Within DFT-PBEsol, Pd5CdSe [P4/mmm] (on the lattice of Pd5InSe) is found to have a room-temperature resistivity of 22 micro-ohm cm.
Within DFT-r2SCAN, W2MoAl [P42/mmc] is found to have a room-temperature resistivity of 21 micro-ohm cm.
Within DFT-r2SCAN, CaAg2Ge2 [I4/mmm] is found to have a room-temperature resistivity of 12 micro-ohm cm.
HfZrB4 [Pmmm] was studied in DFT-r2SCAN, where its room-temperature resistivity equals 5 micro-ohm cm.
Within DFT-PBEsol, Ga2TeSe [P4mm] is found to have a room-temperature resistivity of 29 micro-ohm cm.
BaCaZn [P4/mmm] was studied in DFT-PBEsol, where its room-temperature resistivity equals 33 micro-ohm cm.
Ti2NSb [P63/mmc] was studied in DFT-PBEsol, where its room-temperature resistivity equals 17 micro-ohm cm.
PdGe2 [Pnnm] was studied in DFT-r2SCAN, where its room-temperature resistivity equals 20 micro-ohm cm.
Within DFT-PBEsol, Zr2TiNbN4 [P3m1] is found to have a room-temperature resistivity of 30 micro-ohm cm.
Ti2HfSb [P4/mmm] (on the lattice of Ti2NbSb) was studied in DFT-r2SCAN, where its room-temperature resistivity equals 60 micro-ohm cm.
Within DFT-r2SCAN, V4CN3 [Pmm2] (on the lattice of Ta4CN3) (remark: doubtful) is found to have a room-temperature resistivity of 180 micro-ohm cm.
SrTiPd2Al [I-4m2] was studied in DFT-r2SCAN, where its room-temperature resistivity equals 113 micro-ohm cm.
Within DFT-PBEsol, TiNb5N3 [Cm] is found to have a room-temperature resistivity of 24 micro-ohm cm.
V4AuCuC2 [P-6m2] was studied in DFT-r2SCAN, where its room-temperature resistivity equals 35 micro-ohm cm.
Within DFT-PBEsol, Zr4ZnInN2 [P-6m2] is found to have a room-temperature resistivity of 65 micro-ohm cm.
Ti4GaSnN2 [P-6m2] (on the lattice of Zr4GaSnN2) was studied in DFT-r2SCAN, where its room-temperature resistivity equals 63 micro-ohm cm.